First-principles data

an isolated system of one neutral nitrogen atom and one neutral tin atom (lowest electronic state found, relative to the separate atoms) was studied in scalar-relativistic MP2 (remark: not checked against measurements), where its interaction energy ΔE$_{int}$ at 0.15 Å equals 11432.2 eV, its interaction energy ΔE$_{int}$ at 0.2 Å equals 6657.2 eV, its interaction energy ΔE$_{int}$ at 0.25 Å equals 4131.8 eV, its interaction energy ΔE$_{int}$ at 0.3 Å equals 2707.0 eV, its interaction energy ΔE$_{int}$ at 0.35 Å equals 1869.4 eV and its interaction energy ΔE$_{int}$ at 0.4 Å equals 1347.3 eV.